Computed values

compound & case & theory & remark & log10 of the net rate per site in s⁻¹, ignoring competing reactions (150 °C) & log10 of the net rate per site in s⁻¹, ignoring competing reactions (250 °C) & log10 of the net rate per site in s⁻¹, ignoring competing reactions (350 °C) \\
\hline
amorphous SiO2 with 4.1 OH per nm² & reaction [C4H9O3P]H* + Ru(EtCp)(dmpd) → [C4H9O3P]Ru(EtCp)* + Hdmpd (Ru(EtCp)(dmpd) = (2,4-dimethylpentadienyl)(ethylcyclopentadienyl)ruthenium) at a full inhibitor layer of butylphosphonic acid (bound by BuPO3H2 + OH* → PC4H10O3* + H2O; 3.4 per nm²), 1.45 nm² cell, gas at 10 Pa & transition-state theory on ωB97M-V//r2SCAN+rVV10 & not checked against measurements; a higher saddle may lie on the way; an unconfirmed saddle; one patch of a glass that a learned potential made; the product can fall back, so it assumes a further step that takes 1 s; the separated products may be too high; the slab has a lower form; with estimated vibrations & -9.6 & -8.2 & -7.1 \\